| Formula | Symmetry | Functional | Magnetization M [μB per atom] |
|---|---|---|---|
| RbHTe | No. 164 | r2SCAN meta-GGA | 0.00 |
| La2ZnAs4 | P-4m2 | r²SCAN+rVV10 | 0.00 |
| Hg$_9$O$_2$ (mercury oxide) | No. 12 | r²SCAN+rVV10 | 0.00 |
| CaHfB$_2$O$_6$ | No. 148 | DFT (PBEsol) | 0.00 |